DFT results

When an ordered monolayer of the phosphonic acid C12H11O3P (R-PO(OH)2 → RPO3H* + ½ H2, R = biphenyl-4-yl) on clean Ag(111) (grafting density 3.97 molecules/nm², 2 per simulation cell) is calculated with r2SCAN+rVV10 on rev-vdW-DF2 geometries (remark: this kind of calculation missed its lab check; such changes were mostly too negative), the ΔWF upon coating is -0.62 eV. We ran optB88-vdW on rev-vdW-DF2 geometries on an ordered monolayer of the thiol C6H6S (R-SH → RS* + ½ H2, R = phenyl) on bare Al(111) (4.15 molecules per nm², 2 per cell) (remark: this kind of calculation missed its lab check; such changes were mostly too negative; noisy by about 0.05 eV; a thicker slab binds a little more weakly) and found that its ΔWF upon coating is -0.60 eV. When an ordered monolayer of the carboxylic acid C7HF5O2 (R-COOH → RCOO* + H*, R = pentafluorophenyl, H* on a surface anion) on unmodified GaN (10-10) surface (grafting density 2.43 molecules/nm², 2 per simulation cell) is calculated with BEEF-vdW on rev-vdW-DF2 geometries (remark: this kind of calculation missed its lab check; such changes were mostly too negative), the work function shift relative to the uncoated surface, from the vacuum potential step in the absence of band bending is -0.40 eV.